First-principles data

Ga4TeS3 (space group P3m1), -2.25% (0001) biaxial strain, out-of-plane dimension fixed by HSE06+D3(BJ) → calculated band gap 0.49 eV
HfNi2Si2 (space group I4/mmm), uniaxial strain ∥ [001]: -2% by r2SCAN meta-GGA → calculated band gap 0.00 eV
Li2RaGeSe4 (space group I-42m), +1.6% (001) biaxial strain, out-of-plane dimension fixed by LMBJ → calculated band gap 2.38 eV
antifluorite dilithium oxide, applied [001]–[110] shear of +4.5% by OFR2 → calculated band gap 5.10 eV [lab value: unstrained Li2O (Fm-3m): band gap = 8.0 eV (single crystal)]
Sn2Si3 (space group Imm2), under 1.5 GPa pressure by HISS (remark: doubtful) → calculated band gap 0.35 eV
β′-MoO3 (space group P21/c) by HSE06 hybrid DFT (remark: doubtful) → calculated band gap 2.71 eV [lab value: MoO3 (Pnma): band gap = 2.9 eV (crystalline)]
ScCoC2 (space group Amm2) by TM → calculated band gap 0.00 eV
BaNi2Ge2 (space group Fmmm) by DFT (PBEsol) → calculated band gap 0.00 eV
AlTe (space group R3m), at 6 GPa by HSE06+D3(BJ) → calculated band gap 0.82 eV
CsRb2Ir3S6 (space group Cm), +2% biaxial strain in the (001) plane, other dimensions held by vdW-DF → calculated band gap 1.30 eV
Ta5WCN5 (space group P3m1) by BEEF-vdW → calculated band gap 0.00 eV
Sn2GeSi2C (space group Cm) by HSE06 hybrid DFT → calculated band gap 0.00 eV
GaAlN2 (space group P4/nmm), under biaxial strain of +0.8% in the (001) plane by HSE06 hybrid DFT → calculated band gap 3.25 eV
HfNbO4 (space group I-4m2), at 4 GPa by SCAN → calculated band gap 0.00 eV
In3Ga3Al2As8 (space group R3m) by HISS+SOC → calculated band gap 1.00 eV
SnGe3S8 (space group P1) by rev-vdW-DF2 → calculated band gap 1.47 eV